fluorinated α-Al2O3(0001), with 15.3 F per nm², reaction AlH3* → Al vacancy + AlH3(g) at a top Al atom (originally bonded to 3 O and 3 F), 1.37 nm² cell by ωB97M-V//r²SCAN+rVV10 (remark: not checked against measurements) → desorption energy of the etch product 3.38 eV
α-AlF3(01-12), six-coordinated site, reaction Al* + 3 F* → Al vacancy + AlF3(g) at a top Al atom (originally bonded to 6 F), 1.92 nm² cell by r²SCAN+rVV10 (remark: not checked against measurements) → desorption energy of the etch product 5.76 eV
Cl-covered monoclinic HfO2(-111), 9.2 Cl atoms/nm², reaction Hf(NMe3)2* + 4 Cl* → Hf vacancy + HfCl4(NMe3)2(g) at a top Hf atom (originally bonded to 4 O and 3 Cl), 1.31 nm² cell by rev-vdW-DF2//r²SCAN+rVV10 (remark: not checked against measurements; a state may be metastable; includes the strain of a crowded layer; may include a rearrangement of the surface) → desorption energy of the etch product 1.37 eV